Computed values

OH-terminated α-quartz SiO₂(0001) (9.7 geminal silanols/nm²), etch step (*O)SiF3 + HF(g) + iPrOH(g) → *OH + CH3(CH(CH3)(OH))(g) + SiF4(g) (HF breaking the last Si-O back bond, with iPrOH as the proton's relay; once the site has reacted with 1 HF), cell area 1.44 nm²
functional: RPBE//r2SCAN+rVV10
remark: r2SCAN+rVV10 missed its lab check on barriers
activation energy from the adsorbed state: 2.09 eV
ΔETS (relative to the separated reactants): 1.47 eV
reverse barrier from the adsorbed products: 1.54 eV
overall energy barrier, desorption included (largest energy rise from any state to any later state): 2.09 eV

(0001) surface of β-Si₃N₄ covered with NH₂ (6.0 nm⁻²) and NH (6.0 nm⁻²), reaction N-H* + Ta(NtBu)(NEt2)3 → N-Ta(NHtBu)(NEt2)3* (addition across a double bond), simulation cell of area 1.50 nm²
functional: r2SCAN+rVV10
remark: not checked against measurements
activation energy from the adsorbed state: 1.70 eV
ΔETS (vs. separated reactants): 0.68 eV
reverse activation energy: 0.39 eV
overall ΔE‡ (greatest rise from any state to any that follows it): 1.70 eV

H-covered Ge(001)-2×1, reaction Si2H6(g) + H* → Si2H5* + H2(g) (exchange with a surface group; the molecule's Si atom gives one of its own H atoms to the leaving group, and takes the surface's) at a surface Ge atom, 2.56 nm² cell
functional: RPBE//r2SCAN+rVV10
remark: not checked against measurements
activation energy from the adsorbed state: 1.93 eV
energy of the transition state above the separated reactants: 2.29 eV
reverse barrier from the adsorbed products: 2.20 eV
overall activation energy, largest rise from any state to a later one, with desorption included: 2.29 eV

Cl-terminated Si(100)-(2×1) (one Cl per dimer atom), etch step (*Si)2(*SiCl)SiCl + H2O(g) → (*Si)2SiCl(OH) + *SiHCl (H2O breaking the Si-Si dimer bond), in-plane cell area of 1.18 nm²
functional: HSE06-D3(BJ)//r2SCAN+rVV10
remark: r2SCAN+rVV10 missed its lab check on barriers
activation energy from the adsorbed state: 1.56 eV
overall activation barrier ΔE‡ (largest uphill difference between any state and a subsequent one): 1.56 eV